| crystal | space group | method | result |
|---|---|---|---|
| In<sub>3</sub>Al<sub>2</sub>As<sub>3</sub>Bi<sub>2</sub> | R3m, No. 160 | PBE | density 5.583 g/cm3; nearest-neighbor distance averaged over all atoms 2.657 Å; lattice parameter along the a axis 4.431 Å; length of lattice vector c 54.65 Å; mean distance d<sub>avg</sub> of the 4 nearest atoms from the Bi site 2.815 Å |
| ordered Zn<sub>0.8</sub>Cd<sub>0.2</sub>Se<sub>0.2</sub>Te<sub>0.8</sub> | P4mm, No. 99 | PBE | density 5.107 g/cm3; nearest-neighbor distance averaged over all atoms 2.808 Å; lattice parameter along the a axis 3.984 Å; length of lattice vector c 19.73 Å; mean distance d<sub>avg</sub> of the 5 nearest atoms from the Cd site 3.070 Å |
| anti-Ruddlesden-Popper Sr<sub>4</sub>Sb<sub>2</sub>O | I4/mmm, No. 139 | PBE | density 4.649 g/cm3; nearest-neighbor distance averaged over all atoms 2.872 Å; lattice parameter along the a axis 5.005 Å; length of lattice vector c 17.40 Å; mean distance d<sub>avg</sub> of the 9 nearest atoms from the Sb site 3.506 Å |
| YSc<sub>2</sub>InAs<sub>4</sub> | I4/mmm, No. 139 | PBEsol | density 5.637 g/cm3; nearest-neighbor distance averaged over all atoms 2.791 Å; lattice parameter along the a axis 5.585 Å; length of lattice vector c 11.21 Å; mean distance d<sub>avg</sub> of the 6 nearest atoms from the As site 2.796 Å |